Q: What does r2SCAN+rVV10 give for Sc/V co-substituted Pca2₁ HfO₂ (Sc on 9.38% of cation sites, V on 9.38% of cation sites) (zero external stress, one Hf₂₆Sc₃V₃O₆₄ SQS supercell, one domain, index 1 for the long axis and 3 for the polar axis, pointing along P relative to fluorite) (remark: not checked against measurements; uncertain, as one strain is very soft)?
A: The piezoelectric constant d31 is -12.6 pm/V, the piezoelectric constant d32 is -1.4 pm/V, the piezoelectric constant d15 is -37.0 pm/V and the piezoelectric constant d24 is -9.9 pm/V.

Q: What does r2SCAN+rVV10 give for polar orthorhombic (Pca21) HfO2 with Ba on 3.12% of the cation sites and Mo on 3.12% of the cation sites (stress-free, one quasi-random Hf30BaMoO64 cell, single domain, axis 1 the long one and 3 along the polarization as counted from fluorite) (remark: not checked against measurements; uncertain, as one strain is very soft)?
A: The piezoelectric constant d31 is -6.4 pm/V, the piezoelectric constant d32 is -1.2 pm/V, the piezoelectric constant d15 is -3.4 pm/V and the piezoelectric constant d24 is 8.3 pm/V.